First-principles data

We ran PET-OMat-S (machine-learned potential) on Ga3Al2N4P [Cm] (+2% biaxial strain in the (010) plane, other dimensions held) (remark: without LO-TO splitting) and found that its highest Γ-point phonon frequency is 619 1/cm.